First-principles data

Compound	Space group	Case	Theory	Result	experiment
trigonal PS	P-3m1	-	r2SCAN+D3(BJ)	density ρ 2.847 g/cm3; mean NN distance 2.377 Å; lattice parameter a 3.404 Å; lattice parameter c 21.99 Å; mean first-shell distance ⟨R⟩ for the P site 2.412 Å	PS (α, C2/c): density = 2.26 g/cm³
cubic indium aluminum oxide (In3AlO)	Pm-3m	-	DFT-PBEsol	density ρ 6.140 g/cm3; mean NN distance 2.553 Å; lattice parameter a 4.714 Å; average distance from the In site to its 2 nearest neighbors 2.357 Å	-
monoclinic ZnHgAs2P2	C2	C2 ordered phase, 50% dissimilar pairs	DFT-PBEsol	density ρ 6.212 g/cm3; mean NN distance 2.373 Å; lattice parameter a 9.032 Å; lattice constant b 7.325 Å; lattice parameter c 8.910 Å; angle between the a and c axes of the conventional cell 119.9 degrees	-
tetragonal Mn-Pt compound MnPt7	I4/mmm	-	DFT-PBEsol	density ρ 19.90 g/cm3	-